{"compound": "Li2SeI6", "space_group": "R-3, rhombohedral", "method": "r2SCAN+rVV10", "calculated lowest direct bandgap including spin-orbit interaction [eV]": 1.56}